{"formula": "Fe3Pt2PdNi6", "sg": "Pmm2", "xc": "TM", "N(E) within ~0.4 eV of EF [states/eV per atom]": 0.818, "DOS spin polarization near EF [%]": -58.91, "largest local spin magnetic moment μ_spin [μ_B]": 3.071}
{"formula": "Hg2SnS2Te", "sg": "I4/mmm, tetragonal", "xc": "PBEsol", "volume per atom [Å3/atom]": 24}
{"formula": "LiAgScAlS4", "sg": "I-4", "case": "on the lattice of LiAgAlGaS4", "xc": "HSE06", "average nearest-neighbor distance [Å]": 2.311, "average Sc-site bond length (4 nearest neighbors) [Å]": 2.423}
{"formula": "LaAlF6", "sg": "Fm-3m, cubic", "case": "uniaxially strained by +2% along [110], zero transverse strain", "xc": "HSE06", "conduction-band effective mass [m_0]": 0.63}
{"formula": "HfNb3Co8Al4", "sg": "Pm-3m, cubic", "xc": "PBEsol", "volume per atom [Å3/atom]": 13}
{"formula": "MgHfNi4", "sg": "F-43m, cubic", "xc": "BEEF-vdW", "lowest zone-center optical phonon frequency (negative if imaginary) [1/cm]": 99.79}
{"formula": "Ta2Co5NiAl4", "sg": "I4/mmm, tetragonal", "xc": "PET-OMat-S (machine-learned potential)", "ΔHf [eV per atom]": -0.5}
{"formula": "GePbC2", "sg": "P3m1", "xc": "rev-vdW-DF2", "ΔHf [eV per atom]": 1.0}
{"formula": "Li2Ti7Nb6O30", "sg": "P3, trigonal", "xc": "PBEsol", "calculated Eg^dir [eV]": 2.528}
{"formula": "K2RuO2F4", "sg": "C2/m", "xc": "r²SCAN", "remark": "doubtful: two programs disagree under PBEsol", "volume per atom [Å3/atom]": 15}
{"formula": "Mn2Co3Ge", "sg": "P-3m1", "xc": "SCAN", "N(E) within ~0.2 eV of EF [states/eV per atom]": 0.385, "DOS spin polarization near EF [%]": 72.37, "largest local spin magnetic moment μ_spin [μ_B]": 3.147}
{"formula": "AlSiO3", "sg": "P-31m", "xc": "HSE06", "calculated E_gap [eV]": 6.8}